DFT results

Cs₂ZrO₃ (cesium metazirconate) (Cmce), (010) facet by r²SCAN+rVV10 => IP 3.81 eV
CaMoS₄(001) surface (C2/m) by band alignment in G0W0 (on r²SCAN's bands) => ionisation energy of the most stable surface (G₀W₀) 7.53 eV, electron affinity from one-shot GW 5.14 eV
NaSc5Ir4Au2 (P4/mmm) by PBEsol => magnetic moment 0.00 μB/atom
LaThC₂ (R3̄m) by r²SCAN+rVV10 => mass density 8.53 g/cm³, energy relative to the most stable decomposition products 219 meV/atom, cohesive energy of the solid 6.64 eV/atom, density of states at the Fermi level 0.81 per eV per atom
AsO₂ (arsenic dioxide) (Pnma) by r²SCAN+rVV10 => mass density 4.42 g/cm³, energy relative to the most stable decomposition products -6 meV/atom, cohesive energy of the solid 4.20 eV/atom
CuAu(100) surface (Pmma) by the study of adsorption in HSE06 (starting from r²SCAN's structures) => hybrid-DFT (HSE06) adsorption energy for *O 2.26 eV, OH adsorption energy (HSE06) 0.90 eV, HSE06 adsorption energy difference E_ads(O) − E_ads(OH) 1.36 eV
RhCu₃H (P4/mmm) by r2SCAN => mean atomic volume 10.3 Å³ per atom
Ba₅LaZn₂Ta₄O₁₈ (P3) by r2SCAN => G 66 GPa, Young modulus 173 GPa
Hf₃Ge(001) surface (I4̄) by r2SCAN => WF 4.02 eV
Pb₃Ti₂O₇ (Cmc2₁) by r²SCAN+rVV10 => mean atomic volume 13.6 Å³ per atom
ordered AcTe₀.₅Se₀.₅ (R3̄m) by r²SCAN+rVV10, for its lowest face => surface formation energy per unit area 0.64 J/m², WF 2.33 eV
Ba₂CeNbN₄ (P4mm) by r2SCAN => heat of formation -1.26 eV/atom